Computed values

Calculations on LaAuGe (space group P-6m2, hexagonal) with PET-OMat-S (machine-learned potential) yield a ΔEf of -0.87 eV atom⁻¹. Calculations on VZrTaO6 (space group P42nm) with r²SCAN yield a ΔEf of -3.17 eV atom⁻¹. Calculations on GaGeS (space group R-3m, rhombohedral) with optB88-vdW (remark: doubtful: it includes the strain energy of another functional's geometry) yield a ΔEf of -0.46 eV atom⁻¹. Calculations on Al2GaSb3 (space group R3, rhombohedral) with rev-vdW-DF2 (remark: doubtful: it includes the strain energy of another functional's geometry) yield a ΔEf of -0.14 eV atom⁻¹.